DFT results

compound & system & functional & d$_{min}$(Zn_ads-O_surf) [angstrom] & largest Δd(Zn-C) on adsorption [angstrom] \\
\hline
Zn(iPr)2 adsorbed on hydroxylated α-Al2O3(0001), with 15.3 bridging OH per nm² & associative (non-dissociative) adsorption at 0.73 nm⁻² & r²SCAN+rVV10 & 2.15 & 0.067 \\